Simulation summary

Within r²SCAN, InScYN3 (C2/m) (external pressure of 12 GPa) is found to have a hole eff. mass (directional harmonic avg.) of 0.572 m_e. Within LDA, Ga2YLaO6 (P4/mmm) (external pressure of 12 GPa) (remark: doubtful) is found to have a hole eff. mass (directional harmonic avg.) of 0.636 m_e. Within PBE, CuAg3I4 (P-43m) ((110) in-plane biaxial strain of +0.8%) is found to have a hole eff. mass (directional harmonic avg.) of 0.484 m_e, an E(ε) − E(0) of 0.521 meV atom⁻¹ and a mean in-plane stress (negative in compression) of 0.322 GPa. Within PBE, GaInCu2O4 (Pmma) ([001] axis strained uniaxially by +4.5%) (remark: doubtful: the gap is so narrow that the bands may be inverted) is found to have a hole eff. mass (directional harmonic avg.) of 1.504 m_e.